When gaseous GeMeCl3 (name: trichloro(methyl)germane) is calculated with ωB97X-D3(BJ), the germanium–carbon distance is 1.922 Å, the center-to-ligand Ge-Cl separation is 2.128 Å, the C-Ge-Cl bond angle is 112 degrees and the Cl–Ge–Cl interatomic angle is 107 degrees. When gaseous Ge(vinyl)2 (name: divinylgermanium) is calculated with ωB97X-D3(BJ), the center-to-ligand Ge-C separation is 1.965 Å and the C–Ge–C interatomic angle is 98 degrees. When gaseous GeMe3(SiMe3)⁺ (doublet, cation of: trimethyl(trimethylsilyl)germane) is calculated with ωB97X-D3(BJ), the center-to-ligand Ge-C separation is 1.933 Å, the germanium–silicon distance is 2.636 Å, the C–Ge–C interatomic angle is 116 degrees and the C-Ge-Si bond angle is 101 degrees. When gaseous GeMeCl (name: chloro(methyl)germanium) is calculated with ωB97X-D3(BJ), the germanium–carbon distance is 1.977 Å, the germanium–chlorine distance is 2.192 Å and the C-Ge-Cl bond angle is 96 degrees.